Simulation summary

second transition state in the aqueous cleavage of the Ti-O bond of Ti(OH)3-OTi(OH)3 (a cluster model of TiO2) by two HF, 3 further explicit waters, etchant at 1 mol/L, its parts already together, a path on which the metal first binds the new group; at this point: Ti-F forms by ωB97M-V/SMD//B3LYP-D4 → Wiberg index of the scissile Ti–O bond to the leaving group 0.72, net atomic charge of the titanium centre from intrinsic atomic orbitals 1.54 e, charge of the departing O atom in the intrinsic atomic orbital basis -0.70 e, Ti-F WBO (bond being formed) 0.08
first transition state in the aqueous cleavage of the Ti-O bond of Ti(OH)3-OSi(OH)3 (a cluster model of a silicate of Ti) by H2O2 (keeping its O-O bond), 3 further explicit waters, etchant at 1 mol/L, a path on which the metal first binds the new group; at this point: Ti-O forms by ωB97M-V/SMD//B3LYP-D4 → Wiberg index of the scissile Ti–O bond to the leaving group 0.92, Ti-O WBO (bond being formed) 0.07